First-principles data

According to PBEsol+D3, CaC2-I in I4/mmm (-3% uniaxial strain along [110]) has an energy relative to the unstrained cell of 5.274 meV/atom and a uniaxial stress, positive in tension of -3.845 GPa.

According to DFT (PBE), AlSb (aluminum antimonide) (-1.5% uniaxial strain along [001]) has an energy relative to the unstrained cell of 1.185 meV/atom and a uniaxial stress, positive in tension of -0.819 GPa.

According to SevenNet-0+D3(BJ) (machine-learned potential), MgO in Fm-3m (-3.6% biaxial strain in the (111) plane) has an energy relative to the unstrained cell of 29.31 meV/atom and a mean in-plane stress, positive in tension of -15.73 GPa.

At the optB88-vdW level, Ruddlesden-Popper barium orthostannate (+0.8% uniaxial strain along [001]) shows an energy relative to the unstrained cell of 0.504 meV/atom and a uniaxial stress, positive in tension of 1.157 GPa.

At the MACE-MPA-0 (machine-learned potential) level, AlB2-type tantalum diboride in P6/mmm (+3.6% shear strain between [1-100] and [0001]) shows an energy relative to the unstrained cell of 10.72 meV/atom and a shear stress of 10.31 GPa.

At the PW91 level, cubic perovskite potassium tantalate (-1% biaxial strain in the (001) plane) shows an energy relative to the unstrained cell of 4.114 meV/atom and a mean in-plane stress, positive in tension of -4.981 GPa.

According to PET-MAD-S 1.6 (machine-learned potential), NiB in Cmcm (+1% biaxial strain in the (001) plane) has an energy relative to the unstrained cell of 2.208 meV/atom and a mean in-plane stress, positive in tension of 4.384 GPa.

According to PBE+rVV10L, fluorite-type platinum dialuminide in Fm-3m (+3% biaxial strain in the (110) plane) (remark: doubtful) has an energy relative to the unstrained cell of 12.97 meV/atom.

According to r2SCAN meta-GGA, hexagonal Be (beryllium) in P63/mmc (-2.4% uniaxial strain along [0001]) (remark: doubtful) has an energy relative to the unstrained cell of 5.938 meV/atom.

At the modified Tersoff (force field) level, hexagonal diamond Si in P63/mmc (+2.25% shear strain between [1-100] and [11-20]) shows an energy relative to the unstrained cell of 2.060 meV/atom and a shear stress of 1.456 GPa.

According to r2SCAN meta-GGA, Ta2NbN3 in R32 (+2.4% biaxial strain in the (0001) plane) has an energy relative to the unstrained cell of 29.54 meV/atom and a mean in-plane stress, positive in tension of 17.71 GPa.

At the DFT (PBEsol) level, alpha-quartz silica in P3121 (+3.6% uniaxial strain along [0001]) shows an energy relative to the unstrained cell of 3.961 meV/atom and a uniaxial stress, positive in tension of 3.050 GPa.